Calculated properties

formula & space group & system & theory & workfunction [eV] \\
\hline
(101) ZrIn$_{3}$ surface & No. 139 & terminated by half a layer of In, with In and Zr beneath & DFT-r2SCAN & 4.25 \\
(10$\bar{1}$1) SrRu$_{3}$O$_{12}$ surface & No. 161 & terminated by O (out of RuO), with Ru, O, O, O, O (out of RuO), half a layer of O and RuO beneath & DFT-r2SCAN & 6.23 \\